{"compound": "PbTiO3 perovskite", "system": "film with -2% biaxial strain in the (110) plane, Pm symmetry, pseudocubic frame with a ≤ b", "method": "DFT-PBEsol", "remark": "not checked against measurements; the cell is polar, so this may be a frozen ferroelectric's response", "ionic polarization from formal charges [μC/cm²]": 49.0}
{"compound": "perovskite BaZrO3 with 1 Ba substituting for Zr and 1 O vacancy per 8 formula units", "system": "most favorable arrangement found, cell and ions relaxed, space group P1, referred to pseudo-cubic axes a ≤ b ≤ c", "method": "DFT-PBEsol", "remark": "not checked against measurements; the cell is polar, so this may be a frozen ferroelectric's response; includes local shifts around the defects", "ionic polarization from formal charges [μC/cm²]": 20.2}
{"compound": "TiO2 in the rutile structure with Mg on 1 of the Ti sites and 1 O site left vacant in 8 formula units", "system": "lowest-energy arrangement considered, (101) film with in-plane lattice parameters fixed to those of RuO2, SG P1, axes as in ideal rutile", "method": "DFT (LDA)", "remark": "not checked against measurements; for one orientation of the dopants; the film keeps a shear from its dopants' order; undoped rutile TiO2 comes out much too soft; includes local shifts around the defects", "ionic polarization from formal charges [μC/cm²]": 15.0}
{"compound": "rutile TiO2 with 2 La for Ti and 1 O vacancy in 8 formula units", "system": "lowest arrangement found, (101) film clamped to the lattice of SnO2, space group P1, the ideal rutile cell's axes", "method": "r2SCAN+rVV10", "remark": "not checked against measurements; the rutile cell is probably only metastable; the rutile cell is partly reconstructed; for one orientation of the dopants; the film keeps a shear from its dopants' order; undoped rutile TiO2 comes out much too soft; includes local shifts around the defects", "ionic polarization from formal charges [μC/cm²]": 11.8}
{"compound": "perovskite BaZrO3 with 1 Ba replaced by Zn in a supercell of 8 formula units", "system": "stress-free, space group P1, pseudocubic axes a ≤ b ≤ c", "method": "DFT (LDA)", "remark": "not checked against measurements; the cell is polar, so this may be a frozen ferroelectric's response; includes local shifts around the defects", "ionic polarization from formal charges [μC/cm²]": 16.7}